First-principles data

* MnCr₂S₄ (manganese thiochromite) (C2/m): WC magnetic moment per atom 0.2 μB/atom [measured: MnCr2S4 (spinel, Fd-3m): saturation moment per atom 0.171 μB (1.5 K, extrapolated to zero field, magnetization)]
* Na5H7Se4O18 (P-1), +2.4% biaxial strain in the (010) plane: r2SCAN largest Na–ligand distance in the first coordination shell 2.919 Å, lattice strain perpendicular to the (010) planes -1.657 %